Formula & Case & Method & Remark & Smallest bonded Zn–O distance [angstrom] & Distance from Zn to its farthest bonded O neighbor [angstrom] & r(Zn_surf–O_ads) [angstrom] \\
\hline
(0001)-oriented wurtzite-phase ZnO, surface-hydroxylated to 5.6 bridging OH groups/nm² & surface Zn atom (bonded to 3 O, and to O of the adsorbate; 1.4 Å below the adsorbate-free surface's top heavy atom) beside the adsorbed product of the step O-GaMe2* + H2O → O-GaMe(OH)* + CH4 (earlier: GaMe3 binds at O-H and loses Me as CH4), adsorbed at a surface density of 0.92 × 10¹⁴ per cm² & r2SCAN+rVV10 & the slab has an unscreened polarization field; the product may have lower forms & 1.93 & 1.97 & 2.01 \\